At the DFT (LDA) level, the (100) surface of AlVO4 (I-4m2) (5.5 Å film) shows an ionization energy of 7.69 eV. At the DFT (LDA) level, a two-dimensional structure of ordered SnS0.5Se0.5 (#26) (3 layers) (remark: doubtful) shows an ionization energy of 4.65 eV.